Formula & System & Method & Remark & Reaction energy at infinite separation of the adsorbed species [eV] \\
\hline
reaction Al(Me-amd)(CH3)* → Al(CH3)* + Me-amd* on Ru(0001) & Me-amd: N,N'-dimethylacetamidinate & r2SCAN+rVV10//rev-vdW-DF2 & this method puts whole depositions too far uphill & 0.09 \\